DFT results

formula, space group, functional, "electrons per atom (filled shells, Fe 3d)", "band centre from the valence band top (filled shells, Fe 3d) [eV]", "electrons per atom (filled shells, Nb 4d)", "band centre from the valence band top (filled shells, Nb 4d) [eV]", "electrons per atom (filled shells, O 2p)", "band centre from the valence band top (filled shells, O 2p) [eV]"
monoclinic Ca2FeNbO6, "P21/c, #14", r2SCAN+U, 5.6, -5.55, 2.6, -3.76, 5.1, -2.26